First-principles data

zinc-blende GaAs [F-43m], B on Ga's site next to a vacancy of As, charge 0, spin 1/2, about Cs symmetry, nucleus: As with 4 Ga at 2.45 to 2.46 Å, 5.87 Å from the atom with the most spin by r²SCAN on HSE06 geometries (remark: this charge is never the stable one) → eQV_zz/h at the ⁷⁵As nucleus 9.69 MHz, spin density integrated over the atom's Voronoi cell 0.021 electrons